{"compound": "CrWGe2Si2", "space_group": "Amm2", "system": "Ni_Si center (next to 3 Cr, 5 Ge and 2 W), 1-in-12 replacement", "method": "r2SCAN+rVV10", "density of states within about 0.4 eV of the Fermi energy [states/eV per atom]": 0.297, "near-EF spin polarization [%]": -44.82, "largest local spin magnetic moment μ_spin [μB]": 0.884}
{"compound": "ordered Sn0.25Ge0.75", "space_group": "P3m1", "system": "Bi_Ge center (next to 1 Ge and 3 Sn), 1-in-27 replacement", "method": "r²SCAN", "density of states within about 0.4 eV of the Fermi energy [states/eV per atom]": 0.133}